Calculated properties

Crystal; Symmetry; Functional; DMFT plasma frequency from the optical conductivity below 0.5 eV [eV]
MnCo4Ga5; P4/mmm; r2SCAN+DMFT at 600 K with a fixed double counting, paramagnetic, from the conductivity under 0.5 eV; 3.81
B20-type manganese monogermanide; -; r2SCAN+DMFT at 600 K with a fixed double counting, paramagnetic, from the conductivity under 0.5 eV; 3.19